Calculated properties

SiO2(101) (α-cristobalite, 4.9 single silanols/nm²), band of the symmetric Si-Cl stretch of Cl bonded to Si (one mode per cell) at the reacting site after the step O-SiMe3* + Si2Cl6 → O-Si(SiCl3)Cl2* + SiMe3Cl (earlier: SiMe3(NMe2) binds at O-H and loses NMe2 as HNMe2; SiCl3 = trichlorosilyl), lateral cell size 1.6 nm² by r²SCAN+rVV10 (remark: such values missed their lab check in r2SCAN+rVV10; the product may have lower forms; less sure, as it couples to atoms that were held) -> harmonic wavenumber 474 cm-1, harmonic wavenumber with D in place of H 472 cm-1